Simulation summary

Ta3Ru4Al [P4/mmm], Zn_{Al} center, 1 in every 4 substituted | r²SCAN+SOC | mean density of states in a window of roughly ±0.4 eV centred on E_F 0.550 states/eV per atom
MgY6Ru5 [C2/m], Pd_{Ru} center (site 3 of 3), 1 in every 10 substituted | r²SCAN | mean density of states in a window of roughly ±0.4 eV centred on E_F 0.524 states/eV per atom